First-principles data

## trigonal ordered VSe₁.₇₅S₀.₂₅ (space group P3m1), magnetic ordering: ferromagnetic
optB88-vdW results
N(E) within ~0.4 eV of EF: 0.626 states/eV per atom
spin polarization near the Fermi level: 28.17 %
largest on-site spin moment: 1.050 Bohr magnetons

## monoclinic Cu₂ZnSiS₃Te (space group Cc)
evGW0@r2SCAN results
calculated band gap: 1.2 eV

## tetragonal SrYF₅ (space group P4/mmm)
r²SCAN results
mean atomic volume: 13 Å³/atom

## Mn6Ga2C (space group Fm-3m)
r²SCAN results
remark: doubtful
enthalpy of formation: -0.2 eV atom⁻¹

## orthorhombic TiCu₆Al₆ (space group Immm)
EAM (force field) results
remark: without LO-TO splitting
highest phonon wavenumber at q = 0 (without LO–TO splitting): 320 cm⁻¹

## trigonal AuPbBi (space group P3m1)
WC results
N(E) within ~0.2 eV of EF: 0.457 states/eV per atom
Fermi velocity averaged over the Fermi surface: 9.532 10⁵ m/s

## monoclinic Ca₂MnS₃ (space group C2/m), at a pressure of 2 GPa
PBEsol results
electron effective mass m*: 0.59 m_0

## tetragonal Sc₄Ru (space group I4/m)
r2SCAN-L results
N(E) within ~0.2 eV of EF: 1.102 states/eV per atom